Calculated properties

HfZrO4 (hafnium zirconate) (space group Pc, monoclinic), Zr-site Y (Y_{Zr}), net spin 2 μB at charge +1 and 1 μB at charge 0 | HISS (remark: the same atoms are lower as another defect; such values missed their lab check) | vertical emission energy for radiative electron capture at charge state +1: 4.16 eV
VN (vanadium(III) nitride) (space group P-6m2, hexagonal), Mo diffusion by exchange with a vacancy, on V's site, paired with a vacancy of V | RPBE on r2SCAN geometries (remark: the same calculation in r2SCAN missed its lab check) | activation energy for diffusion with a frozen-in vacancy concentration: 2.39 eV
Si-O bond-breaking step in wet etching of low-k OSG (modeled by the Si(CH3)F2-OSiH3 cluster) by HF plus H3O⁺ in water, 3 further explicit waters, etchant at 1 mol/L, its parts already together, an alternative to the lowest path found, associative path | ωB97M-V/SMD//B3LYP-D4 (remark: this method missed its lab check) | Gibbs free energy barrier at 25 °C (largest rise from the reactants or any preceding minimum): 66.8 kJ mol⁻¹
baddeleyite (zirconium(IV) oxide), Cl-C pair (Cl_{O}–C_{O}), charge 0, spin 1/2, on the O site with 4 Zr at a mean 2.21 Å and the O site with 3 Zr at a mean 2.09 Å, about C1 symmetry, nucleus: Zr with 6 O at 2.09 to 2.23 Å, 1 C at 2.27 Å and 1 Cl at 3.24 Å, 2.27 Å from the atom with the most spin | r2SCAN on HSE06 geometries (remark: this charge is never the stable one) | CQ(⁹¹Zr): 25.7 MHz | net spin within the atom's Voronoi cell: 0.003 electrons
aqueous cleavage of the Si-N bond of Si(OSiH3)3-NHSiH3 (a cluster model of silicon oxynitride) by HO2⁻ (keeping its O-O bond), 3 further explicit waters, etchant at 1 mol/L, associative path | LC-ωPBE-D3(BJ)/SMD//B3LYP-D4 (remark: this method missed its lab check; in ωB97M-V/SMD it lies below a neighboring minimum, so is no barrier from that side) | free energy of the hydrogen-transfer transition state TS2 with respect to the isolated reactants at 25 °C: 27.8 kJ mol⁻¹ | Gibbs energy ΔG of the Si–N bond-breaking transition state TS3 at 25 °C referenced to infinitely separated reactants: 35.8 kJ mol⁻¹
H transfer to the surface (Si3H8* → SiH3SiHSiH3* + H*) on the Si-terminated NbSi2(10-12) slab with a preadsorbed F layer of 16.3 atoms nm⁻², 1.53 nm² cell | optB88-vdW//rev-vdW-DF2 (remark: the same calculation in rev-vdW-DF2 missed its lab check on clean surfaces' barriers; the layer has a lower arrangement that the search missed; the surface itself rearranges; counts from the reactant's rearranged layer; may include a further rebuilding of the surface; it binds differently on the clean surface) | TS energy shift, covered minus clean surface, gas-referenced: 1.31 eV
amorphous indium-zinc oxide (5:1 In:Zn), In atom (neighbours O at 2.02, 2.19, 2.28, 2.30 and 2.64 Å; H at 1.83 Å; nearest metal In at 3.17 Å; 1.83 Å from the defect) at interstitial H (charge -1; as H on metal; nearest metals In at 1.8 Å, In at 2.3 Å, In at 2.4 Å, In at 3.6 Å and In at 3.7 Å) | HSE06 ΔSCF on r2SCAN geometries (remark: not checked against measurements; a learned potential made the glass; usually not the lowest form at this charge; includes a lasting rearrangement of the glass; without the cell's charged background, about 0.2 eV higher per unit of positive charge) | In 3d binding energy relative to the average for indium in the defect-free film: 0.32 eV
Al/Mo co-doped orthorhombic Pbcn HfO2 with 6.25% Al and 3.12% Mo on the cation sites, stress-free, one quasi-random Hf29Al2MoO64 cell | HSE06 on r2SCAN+rVV10 geometries (remark: not checked against measurements) | ΔE relative to the polar Pca2_1 phase: -31.0 meV per formula unit
wurtzite ZnO, Tc on Zn's site, charge +3, spin 1, about C3v symmetry, nucleus: Zn with 4 O at 1.95 to 2.09 Å, 3.45 Å from the atom with the most spin, mean of 3 alike | HSE06 (remark: the isotropic part lacks core polarization) | zinc-67 hyperfine interaction along the principal axis of weakest coupling: 2.41 MHz | ⁶⁷Zn principal hyperfine coupling constant (intermediate in magnitude): 2.53 MHz | largest-magnitude principal value of the ⁶⁷Zn hyperfine tensor: 3.65 MHz
bixbyite diindium trioxide (space group Ia-3, cubic), N-Mo pair (N_{O}–Mo_{In}), charge +2, C1 symmetry, further mode above the host's phonon bands: the only one, largest on an O with 1 Mo, 3 In, 2 O and 1 N as neighbours | r²SCAN | ν_harm: 642 1/cm
barium-doped Hf0.5Zr0.5O2 in the polar Pca2_1 phase, Ba on 6.25% of cation sites with compensating V_O on 3.12% of O sites, clamped to the polar phase's (001) plane at 0% biaxial strain, in its own lowest orientation, one quasi-random Hf15Zr15Ba2O62 cell | LDA (remark: not checked against measurements) | energy above the polar Pca2_1 film: 0.0 meV per formula unit
β-Si3N4(0001) with NH2 and NH coverages of 6.0 and 6.0 nm⁻², band of the Si-N stretch of NH2 bonded to Si (one mode per cell) at the reacting site after the step N-H* + N-HfCl3* → (N)2HfCl2* + HCl (earlier: HfCl4 binds at N-H and loses Cl as HCl), 1.5 nm² cell | rev-vdW-DF2 (remark: not checked against measurements; the product may have lower forms) | IR intensity per cell with the field normal to the surface: 79 km/mol
gas-phase protolytic ligand exchange between MoBr4 and CH3CH(CH3)OH forming Mo(CH3CH(CH3)O)Br3 and HBr | r2SCAN-D4//ωB97X-D3(BJ) (remark: the same calculation in ωB97M-V missed its lab check on activation energies; the saddle lies below the separated products) | transition-state enthalpy relative to the separated reactants at 298 K for the triplet pathway: -6.4 kJ mol⁻¹
GaAl7N8 (space group Cm, monoclinic), Ga-site P (P_{Ga}), an ordered alloy | HSE06 | nearest-neighbour P–N distance, charge state -2: 1.82 angstrom | Δr(P) from the lattice site, q = -2: 0.58 angstrom
first intermediate in the aqueous cleavage of the Ge-Ge bond of Ge(OGeH3)2(GeH3)-GeH3 (a cluster model of germanium under its native oxide) by water, 3 further explicit waters, in pure water, associative path; at this point: adduct | B3LYP-D4/C-PCM | Ge(central)–Ge(leaving) bond length: 2.455 angstrom
amorphous gallium-zinc oxide (1:2 Ga:Zn), O atom (bonded to 2 Ga and 1 Zn; 3.81 Å from the defect) at an O vacancy (charge +2; the missing O was bonded to 1 Ga and 2 Zn; nearest metals Zn at 2.1 Å, Zn at 2.1 Å, Ga at 2.5 Å, Zn at 2.9 Å and Zn at 3.3 Å) | r²SCAN (remark: not checked against measurements; a learned potential made the glass; includes a lasting rearrangement of the glass; without the cell's charged background, about 0.2 eV higher per unit of positive charge; with the core hole its sign may differ) | initial-state contribution to the O 1s binding energy shift from the average over O atoms in the defect-free film: 0.12 eV | O 1s binding energy shift in the initial-state approximation, relative to the same atom without the defect: 0.14 eV
NbN (niobium(III) nitride) (space group P-6m2, hexagonal), Y diffusion by exchange with a vacancy, on Nb's site, paired with a vacancy of Nb | r²SCAN (remark: not checked against measurements; activation energies built on it missed their lab check) | Em in the (001) plane: 3.09 eV | upper bound on the migration barrier for three-dimensional diffusion: 3.40 eV | highest saddle-point energy for solute jumps, relative to the most stable solute–vacancy pair: 1.56 eV
F⁻-induced Ge-Si bond rupture with NH4⁺ present in the Ge(SiH3)3-SiH3 cluster model of SiGe in aqueous media, 3 further explicit waters, etchant at 1 mol/L, its parts already together, an alternative to the lowest path found, direct path with no adduct | r2SCAN-D4/SMD//B3LYP-D4 (remark: this method missed its lab check; ωB97M-V's barriers for Ge and SiGe are far above those from measured etch rates) | Gibbs free energy barrier at 25 °C (largest rise from the reactants or any preceding minimum): 194.5 kJ mol⁻¹
SiH2I2(ads) → SiH2I(ads) + I(ads) over Cl-precovered (7.2 per nm²) Ru/Si-terminated RuSi(110) of the CsCl type, 0.97 nm² cell | harmonic transition-state theory on rev-vdW-DF2 (remark: this method missed its lab check on clean surfaces' barriers; the layer rearranges into a higher form than its reference, and a lower one may exist; the surface itself rearranges; only an estimate, as no saddle converged) | log10 of the reverse rate constant in s⁻¹ at 300 °C, per site at unit coverages: 5.4
reaction COH* → OH* + C* on RuAl(110) | non-spin-polarized r2SCAN+rVV10//rev-vdW-DF2 in VASP (remark: the same calculation in rev-vdW-DF2 missed its lab check; these minima needn't be the lowest) | Ea,fwd (from the adjacent pre-TS minimum): 0.910 eV | reverse barrier from the local minimum just after the transition state: 1.384 eV
grain boundary diffusion of Pd along the Σ5 (210)[001] symmetric tilt grain boundary in fcc Ir | r²SCAN (remark: this method missed its lab check) | energy of substitutional Pd relative to the lowest-energy Pd configuration there: 0.00 eV | energy difference between the substitutional Pd–vacancy pair on Ir sites and the most stable state of Pd there: 1.27 eV | energy of the Pd interstitial/interstitialcy relative to the lowest-energy Pd configuration there: 1.84 eV
amorphous 1:4:1 indium-gallium-zinc oxide, O atom (bonded to 1 In and 2 Ga; 2.96 Å from the defect) (the higher in coupling of 2 such) at an O vacancy (charge +2; the missing O was bonded to 1 In, 2 Ga and 1 Zn; nearest metals In at 2.4 Å, Ga at 2.5 Å, Zn at 2.7 Å, Ga at 2.8 Å and Zn at 3.2 Å) | LAK on r2SCAN geometries (remark: such values missed their lab check; a learned potential made the glass; includes a lasting rearrangement of the glass) | electric quadrupole coupling constant C_Q of the O-17 nucleus: 5.90 MHz
N on O's site near the interface of amorphous HfO2 on amorphous SiO2, 0.7 Å into the amorphous HfO2 from interface 1, at a site bonded to 1 Hf + 1 Si | HSE06 (remark: one site in one model) | net spin polarization N↑ − N↓ in charge state +3: 0.00 μB | closest-neighbor bond length of the N atom, to O, charge state +3: 1.211 angstrom | IAO partial charge on N (charge state +3): -0.08 e
H/Ge(001)-(2×1), H-covered everywhere but the reaction site, reaction I* + H* → HI(g) (recombinative desorption) at the two atoms of one dimer (Ge-I and Ge-H), 2.56 nm² cell | HSE06-D3(BJ)//r2SCAN+rVV10 with a ωB97M-V cluster correction (remark: r2SCAN+rVV10 missed its lab check on barriers; no saddle was found) | E_act: 2.51 eV
wurtzite AlN alloyed with Zn and Sn at 25% and 25% of the cation sites, respectively, stress-free, one quasi-random Al24Zn12Sn12N48 cell, uniform polarization reversal through the layered hexagonal structure | r²SCAN (remark: the same calculation in r2SCAN+rVV10 missed its lab check; real films switch at far lower fields) | ideal coercive field from the steepest point of the switching energy profile, forward: 30.2 MV/cm | backward-switching intrinsic Ec, from the steepest gradient of the energy–polarization path: 30.7 MV/cm
c-elemental silicon, C-Al pair (C_{i}–Al_{Si}), net spin 1 μB at charge 0 and 0 μB at charge -1, in a metastable form at charge -1 | HISS (remark: such values missed their lab check) | vertical emission energy for radiative electron capture at charge state 0: 0.11 eV | vertical excitation energy from the defect level to the CBM, initial charge state -1: 0.36 eV | vertical emission energy for radiative hole capture at charge state -1: 1.06 eV | vertical absorption energy for exciting a valence band electron to the defect at charge 0: 1.31 eV
(-111)-oriented monoclinic HfO2 after surface hydroxylation (2.3 × 10¹⁴ terminal and 2.3 × 10¹⁴ bridging OH groups/cm²), C atom (bonded to 3 H and C; 1.6 Å above the adsorbate-free surface's top heavy atom) of intact adsorbed Hf(NEt2)4, coverage 0.57 per nm² | r2SCAN ΔSCF on r2SCAN+rVV10 geometries (remark: its lab check passed, but had no case like this; at best metastable, as a reacted form is lower) | C 1s BE (vs. E_vac of the adsorbate-free surface, one-point calibration to experiment): 289.74 eV
initially bare α-quartz SiO2(0001), closed by siloxane bridges, after replacing 2.8 O per nm² by S, reaction O(surface) + 1/2 S2(g) → S(surface) + 1/2 O2(g), 1.44 nm² cell | HSE06//r2SCAN+rVV10 (remark: not checked against measurements) | avg. reaction energy, zero to current coverage: 3.05 eV
SiC (space group P63mc), interstitial He at the Si core of the Frank partial of vacancy type, 4H polytype, Burgers vector 1/4[0001], line along ⟨11-20⟩, fault plane (0001), lowest core structure found, one defect per 12.3 Å of line | r²SCAN (remark: this method missed its lab check in Si; the clean core has a lower form, which was corrected for) | dislocation binding energy of the defect with charge 0, positive if attractive: 1.42 eV
adsorbate-free Mo(110), surface Mo atom (bonded to 10 Mo, and to O of the adsorbate; 0.2 Å above the adsorbate-free surface's top heavy atom) beside intact adsorbed Hf(MeCp)2Me(OMe), coverage 0.65 per nm² | r2SCAN ΔSCF on r2SCAN+rVV10 geometries (remark: its lab check passed, but had no case like this; partly dissociated, with a bond stretched by over 18%; at best metastable, as a reacted form is lower) | Mo 3d5/2 core-level binding energy relative to EF (calibrated against one experimental peak): 228.02 eV | ΔBE(Mo 3d5/2) vs. the substrate peak: 0.13 eV | initial-state contribution to the Mo 3d5/2 core-level shift relative to the substrate peak: 0.27 eV | final-state relaxation term in BE(Mo 3d5/2) − BE(substrate Mo 3d5/2): -0.14 eV
clean GaAs(110) surface, Cl atom (bonded to Zr, and to Ga of the surface; one of 2 alike) of intact adsorbed ZrCl4, coverage 0.74 per nm² | HSE06 ΔSCF on r2SCAN+rVV10 geometries (remark: its lab check passed, but had no case like this) | Cl 2p3/2 BE (vs. E_vac of the adsorbate-free surface, one-point calibration to experiment): 203.83 eV
Al(dmap)Cl2 adsorbed on Al/Cu-terminated θ-CuAl2(101), dmap: 1-dimethylamino-2-propoxide | rev-vdW-DF2 (remark: this method missed its lab check on binding energies) | adsorption free energy in the harmonic approximation at 200 °C and 10 Pa: -0.28 eV | adsorption free energy in the harmonic approximation at 300 °C and 10 Pa: 0.00 eV | adsorption free energy in the harmonic approximation at 400 °C and 10 Pa: 0.28 eV